crystal, space group, case, method, mean atomic volume [Å^3/atom]
LaMoN3, "Pmc21, orthorhombic", uniaxial strain ε = +0.8% along [010], r2SCAN+SOC, 13.5